Simulation summary

r2SCAN meta-GGA run on Rh3 Sn4, (100) film, thickness t ≈ 12 Å finished: calculated E_gap = 0.0 eV
DFT-LDA run on ordered Hf₀.₅Ti₀.₅B₂ (I-4m2) finished: calculated E_gap = 0.0 eV
HSEsol run on Bi2 Po3 (R-3m), sheet, 2-layer stack finished: calculated E_gap = 0.4 eV
HSE06 hybrid DFT run on (110) Cu2 Ge1 Hg1 Se2 Te2 surface (Fmm2), d_slab = 14.9 Å (remark: doubtful) finished: calculated E_gap = 0.4 eV
WC run on VMoTaO6 (P-421m) finished: calculated E_gap = 0.0 eV
M06 run on Mg5 S1 Se3 Te1 (Cm) finished: calculated E_gap = 3.1 eV
r2SCANh run on Cd2 S4 Sn1 (I-42m) finished: calculated E_gap = 2.7 eV
DFT (PBEsol) run on Co2 Ni1 Pd2 Pt7 (I4mm) finished: calculated E_gap = 0.0 eV